## aqueous cleavage of the Si-P bond of SiH2(OH)-PH2 (a cluster model of phosphorus-doped silicon) by acid hydrolysis with H3O⁺, 3 extra explicit H2O, [etchant] = 1 M, direct route, no adduct
ωB97M-V/SMD//B3LYP-D4 results
remark: this method missed its lab check; no saddle was found, so a constrained structure stands in for it; probably too high, as the hydronium must stay beside the bond
electronic energy of the second transition state relative to the separated reactants (Si-O forms, Si-P breaks and H transfer): 9.3 kJ/mol

## aqueous cleavage of the Si-As bond of SiH2(OH)-AsH2 (a cluster model of arsenic-doped silicon) by acid hydrolysis with H3O⁺, 3 added explicit waters, c(etchant) = 1 mol/L, along the associative path
ωB97M-V/SMD//B3LYP-D4 results
remark: this method missed its lab check; no saddle was found, so a constrained structure stands in for it; probably too high, as the hydronium must stay beside the bond
relative electronic energy of TS2 (Si–O bond forming, separated reactants = 0): 17.9 kJ mol⁻¹